First-principles data

DFT-r2SCAN run on interface between YSe and Si(110) finished: interface energy = 0.45 J/m²
DFT-r2SCAN run on interface between Mo2C and H-terminated diamond(110) finished: interface energy = 2.31 J/m²
DFT-r2SCAN run on interface between Pd3B and GaSb(100) finished: interface energy = 0.07 J/m²
DFT-r2SCAN run on OsB2 on BAs(001) finished: interface energy = 1.64 J/m²
DFT-r2SCAN run on HfPt3 on InGaP2(001) finished: interface energy = 1.08 J/m²
DFT-r2SCAN run on interface between VPd2 and InGaAs2(110) finished: interface energy = 0.37 J/m²
DFT-r2SCAN run on interface between RhSi and Si(100), with interfacial C finished: interface energy = 1.46 J/m²
DFT-r2SCAN run on interface between TiSi and Si(110), with interfacial Pt finished: interface energy = 0.86 J/m²
DFT-r2SCAN run on interface between BaSi and Si(111) finished: interface energy = 0.52 J/m²
DFT-r2SCAN run on interface between IrGe and CdTe(001) finished: interface energy = 0.88 J/m²
DFT-r2SCAN run on interface between ZrAg and SiGe(100) finished: interface energy = -1.19 J/m²
DFT-r2SCAN run on interface between TiIr and CdZnTe2(110) finished: interface energy = 1.12 J/m²
DFT-r2SCAN run on interface between Al and AlGaN2(000-1) finished: interface energy = -3.06 J/m²
DFT-r2SCAN run on interface between ScGa and Si(111) finished: interface energy = 0.36 J/m²
DFT-r2SCAN run on interface between Ru and β-Ga2O3(001) finished: interface energy = 2.50 J/m²
DFT-r2SCAN run on YAu on diamond(111) finished: interface energy = 3.42 J/m²
DFT-r2SCAN run on interface between Hf2Si and Si(100), with interfacial Sn finished: interface energy = 1.16 J/m²
DFT-r2SCAN run on interface between Ca and ZnS(001) finished: interface energy = -5.17 J/m²
DFT-r2SCAN run on interface between RhIn and diamond(100) finished: interface energy = 4.49 J/m²
DFT-r2SCAN run on interface between ScPd and F-terminated diamond(111) finished: interface energy = -5.11 J/m²
DFT-r2SCAN run on interface between ScSb and β-Ga2O3(100) finished: interface energy = -2.43 J/m²
DFT-r2SCAN run on interface between Ni2B and Ge(110) finished: interface energy = 0.93 J/m²
DFT-r2SCAN run on interface between LaIr5 and Ge(110) finished: interface energy = -1.19 J/m²
DFT-r2SCAN run on NiSi2 on Si(001), with segregated La finished: interface energy = 0.33 J/m²